Computed values

[RPBE ΔSCF on r2SCAN+rVV10 geometries] Ru(0001)-p(2×2)-O (θ = 1/4, hcp sites), surface Ru atom (bonded to O and 9 Ru, and to 2 C and Ru of the adsorbate; 1.0 Å below the adsorbate-free surface's top heavy atom; one of 3 alike) beside intact adsorbed tricarbonyl(2,3-dimethylbutadiene)ruthenium, adsorbate coverage of 0.99 per nm² (remark: its lab check passed, but had no case like this; at best metastable, as a reacted form is lower): core-level Ru 3d5/2 binding energy (from the Fermi level, calibrated to one measured line) = 280.20 eV, core-level Ru 3d5/2 binding-energy shift (relative to the substrate's own line) = 0.20 eV